DFT results

compound, space group, system, method, remark, change in rigid work of separation per Bi atom relative to the pure crystal [eV], peak tensile stress in unrelaxed cleavage [GPa], relative change in peak traction with respect to the pure crystal [%]
molybdenum (Mo), "Im-3m, cubic", "(100) cleavage through a layer of substitutional Bi on Mo sites, bismuth sheet concentration 2.52/nm², equivalent to 1 in every 4 primitive planar cells, neutral supercell, split at an interlayer distance of 1.58 Å", r²SCAN, not checked against measurements; r2SCAN probably overstates the clean faces' magnetism, -3.96, 33.7, -21.3